Q: What does optB88-vdW give for the (1 0 0) surface plane of Ir₅Rh₄ (#139) (12.1 Å thin film)?
A: The WF is 4.82 eV.

Task: estimate the DFT-PBEsol result for the (1 1 1) surface plane of PdZn₃ (#221) (8.8 Å thin film).
Answer: surface energy 1.11 J/m^2